| crystal | symmetry | case | method | remark | formation energy [eV] |
|---|---|---|---|---|---|
| Si2N2O (disilicon dinitride oxide) | Cmc21, No. 36 | neutral silicon-site vacancy, 30-site supercell, all Δμ = 0 relative to the elemental phases | PBE+D3 | doubtful: it includes the strain energy of another functional's geometry | 12.7 |
| Mo4SSe3Te4 | P3m1, No. 156 | neutral molybdenum-on-selenium antisite defect (site 3 of 3), 48-site supercell, all Δμ = 0 relative to the elemental phases | rVV10 | doubtful | 4.7 |